Calculated properties

PET-OMAD-S (machine-learned potential) gives W2Ru3Ir3 in Amm2 (remark: without LO-TO splitting) a highest phonon wavenumber at q = 0 (without LO–TO splitting) of 251 1/cm.

WC gives Zn3CdO8 in R-3 (remark: doubtful: it includes the strain energy of another functional's geometry) a mixing energy relative to ZnO2 and CdO2 in the Pa-3 structure of 20.13 meV atom⁻¹.